Computed values

| crystal | space group | system | theory | remark | result |
|---|---|---|---|---|---|
| hexagonal ZrAuIn | No. 187 | - | PBEsol | - | Hill-averaged shear modulus GH 58.23 GPa; modulus of elasticity (Hill average) 151.5 GPa; c11 235.4 GPa; c12 115.2 GPa; c13 70.72 GPa; c33 180.9 GPa |
| Ge2SSeTe2 | P3m1 | - | HSEsol | - | theoretical band gap 0.00 eV |
| orthorhombic W₃NbC₄ | No. 35 | - | mBEEF | - | heat of formation -0.10 eV/atom |
| In6NP4As | R3 | -1% biaxial strain in the (0001) plane | PBEsol | - | lowest optical phonon frequency at Γ (imaginary shown as negative) 49.47 1/cm |
| tetragonal SrAu₂ZnSn | No. 119 | - | HSE06 | - | average volume per atom 23.6 Å³ per atom |
| stibnite Sb2S3 | Pnma | - | r2SCAN+D3(BJ) | - | lowest optical phonon frequency at Γ (imaginary shown as negative) 23.87 1/cm |
| monoclinic TiAl₂ | No. 10 | - | r2SCAN | - | e-ph coupling constant 0.272; electronic mean free path ℓ at 300 K 8.545 nm |
| monoclinic MnFePt₄Ni₄ | No. 10 | - | r2SCAN | not the ground state | total magnetic moment per atom 1.06 Bohr magnetons per atom |
| tetragonal CsKH₂Cl₄ | No. 97 | - | HSE06 | - | theoretical band gap 6.53 eV |
| rhombohedral MgGa₄As₄Se | No. 160 | - | HSE06 | - | theoretical direct gap Eg,dir 1.091 eV |
| monoclinic K₂PbSSe | No. 11 | - | PBEsol | - | average electron effective mass 0.44 m_e |
| tetragonal Hf₅Pd₃ | No. 123 | - | HSE06 | - | bulk modulus B0 140 GPa |
| tetragonal MgTaRu₂ | No. 123 | - | r2SCAN | - | lowest optical phonon frequency at Γ (imaginary shown as negative) 109.0 1/cm |
| Sr3CaCl8 | Pm-3m | - | r2SCAN | - | average volume per atom 27.6 Å³ per atom |
| c-BAs | - | -3% uniaxial strain along [001] | r2SCAN | - | lowest optical phonon frequency at Γ (imaginary shown as negative) 707.6 1/cm |
| PdZnF6 | R-3 | - | GW (G0W0@r2SCAN) | - | theoretical direct gap Eg,dir 4.458 eV |
| monoclinic ScGaAl₂N₄ | No. 10 | on the lattice of ScInAl2N4 | r2SCAN | - | average distance from each atom to its closest neighbor 2.122 Å; ⟨d⟩ from the Ga site to its 6 NNs 2.202 Å |
| Sr2SnO4 | Cmce | -3% biaxial strain in the (100) plane | rigid-ion Morse (force field) | doubtful; without LO-TO splitting | top zone-centre optical mode 798 1/cm |
| SrCu2SiTe4 | I222 | - | r2SCAN | - | heat of formation -0.51 eV/atom |
| tetragonal KNaCd₂Bi₂ | No. 99 | - | r2SCAN+SOC | - | heat of formation -0.36 eV/atom |
| In4P3N | R3m | - | PET-OMat-S (machine-learned potential) | - | average volume per atom 23.7 Å³ per atom |
| tetragonal Hf₅Ag | No. 123 | - | HSE06 | - | bulk modulus B0 107 GPa |
| orthorhombic Ta₂WTi₃ | No. 38 | - | PBEsol | - | ρ(300 K) 46.5 micro-ohm cm |
| rhombohedral AuGaS₂ | No. 166 | on the lattice of AuAlS2 | HSE06 | - | theoretical direct gap Eg,dir 2.426 eV |
| monoclinic HfTa₂Pt₂S₁₀ | No. 12 | +1.5% biaxial strain in the (100) plane | rVV10 | - | average volume per atom 21.0 Å³ per atom |
| cubic AlVO₄ | No. 216 | +2% biaxial strain in the (001) plane | BLYP+U | - | strain energy per atom 3.876 meV/atom; mean in-plane normal stress in the tension-positive convention 1.432 GPa |
| rhombohedral In₂Sc₂AlN₅ | No. 160 | - | PBEsol | - | lowest optical phonon frequency at Γ (imaginary shown as negative) 92.62 1/cm |
| PbSnSTe | P21/m | - | r2SCAN+rVV10+SOC | doubtful: the gap is so narrow that the bands may be inverted | average electron effective mass 0.08 m_e |
| hexagonal TaAuCo | No. 194 | - | MACE-MPA-0 (machine-learned potential) | - | bulk modulus B0 229 GPa |
| orthorhombic Ba₃CdO₄ | No. 65 | - | SOGGA | - | theoretical direct gap Eg,dir 1.586 eV |
| hexagonal MoN₂ | No. 194 | at 2.5 GPa | HSE06 | - | theoretical band gap 1.63 eV |
| trigonal MgCd₂S₃ | No. 164 | +1.5% biaxial strain in the (0001) plane | RS-DDH | - | theoretical band gap 1.96 eV |